Simulation summary

crystal  space group  system  theory  vibrational energy ħω of C in the fixed host (lowest of three modes) [meV]  vibrational energy ħω of C in the fixed host (middle of three modes) [meV]  vibrational energy ħω of C in the fixed host (highest of three modes) [meV]
iridium dioxide  P42/mnm  point defect C_i, secondary low-energy C kick-out site at O, 1-fold O coordination, off-site O relaxation, 0.46 Å from nearest ideal O site  DFT-r2SCAN  50  87  154
pentatitanium trisilicide  P63/mcm  C trapped at a vacancy of Si, nearest neighbors of C: 6 Ti  DFT-r2SCAN  60  64  67
titanium diboride  P6/mmm  point defect C_i, additional low-energy C_i geometry, neighbours B ×2 and Ti ×3, nearest pristine-lattice B site at 1.61 Å  DFT-r2SCAN  80  80  109